Computed values

MgFePt2 in P4/mmm, -0.5% biaxial strain in the (001) plane
functional: r²SCAN
D(E) averaged from about 0.2 eV below to about 0.2 eV above E$_F$: 0.446 states/eV per atom
average Fermi velocity: 5.691 10⁵ m/s
spin polarization near E$_F$: -51.46 %
largest local magnetic moment (spin contribution): 3.384 Bohr magnetons
strain energy per atom: 0.428 meV per atom
mean in-plane normal stress in the tension-positive convention: -1.132 GPa

Y2CS in P63/mmc
functional: PET-MAD-S 1.6 (machine-learned potential)
isotropic shear modulus μ (Hill approximation): 73.45 GPa
E$_{VRH}$: 177.0 GPa
elastic stiffness constant C$_{11}$: 192.9 GPa
elastic stiffness constant C$_{12}$: 46.02 GPa
elastic stiffness constant C$_{13}$: 50.58 GPa
elastic stiffness constant C$_{33}$: 221.3 GPa

Ta2V3Co in R-3m
functional: PET-OMat-S (machine-learned potential)
isotropic shear modulus μ (Hill approximation): 79.77 GPa
E$_{VRH}$: 211.0 GPa
elastic stiffness constant C$_{11}$: 296.6 GPa
elastic stiffness constant C$_{12}$: 143.5 GPa
elastic stiffness constant C$_{13}$: 144.1 GPa
elastic stiffness constant C$_{33}$: 327.3 GPa

Co$_2$PtNi in I4/mmm, (100)-plane biaxial strain: -2%
functional: r²SCAN
atomic volume: 12.0 Å³/atom

AsNbO4 in Cmc21
functional: HSE06
formation energy from the elements: -1.99 eV atom⁻¹

Ba$_3$AlO$_4$F in I4/mcm
functional: HSE06
frequency of the lowest Γ-point optical mode (negative values denote imaginary frequencies): 25.00 cm⁻¹

InGa2P2Sb in Cm
functional: rSCAN
D(E) averaged from about 0.4 eV below to about 0.4 eV above E$_F$: 0.048 states/eV per atom

RhGeO4 in Cmmm, -1% uniaxial strain along [010]
functional: r²SCAN
longest Rh–X distance (X = first-shell neighbor): 1.963 angstrom
average transverse strain: 0.090 %